clean ruthenium (0001) surface, reaction Ru(chd)(CO)3 → Ru(chd)(CO)2* + CO* (Ru(chd)(CO)3 = tricarbonyl(1,3-cyclohexadiene)ruthenium) at a full inhibitor layer of ethanol (bound by EtOH → C2H5O* + ½ H2; 5.7 per nm²), less one molecule per cell,, 1.57 nm² cell, gas at 10 Pa; transition-state theory on r2SCAN+rVV10 (remark: not checked against measurements; from a constrained structure, not a true saddle; the inhibitors move aside, over an unknown barrier; the rate leaves out the wait in a deeper state, so may be far too fast; the top may be a constrained point on the way into the layer; with estimated vibrations); log10 of the prefactor of the reaction from the adsorbed state in s⁻¹ (250 °C) 10.6; log10 of the rate constant of the reaction from the adsorbed state in s⁻¹ (250 °C) 3.2
a-SiO<sub>2</sub> (4.1 OH/nm²), reaction [C2H3O2]* + CoCp2 → C5H5* + [C2H3O2]Co(C5H5) (CoCp2 = bis(cyclopentadienyl)cobalt) at a full inhibitor layer of acetic acid (bound by AcOH + OH* → C2H3O2* + H2O; 3.4 per nm²), less one molecule per cell,, 1.45 nm² cell, gas at 10 Pa; transition-state theory on r2SCAN+rVV10 (remark: not checked against measurements; a higher saddle may lie on the way; from a constrained structure, not a true saddle; one patch of a glass that a learned potential made; the slab has a lower form; with estimated vibrations); log10 of the prefactor of the reaction from the adsorbed state in s⁻¹ (250 °C) 11.2; log10 of the rate constant of the reaction from the adsorbed state in s⁻¹ (250 °C) -9.1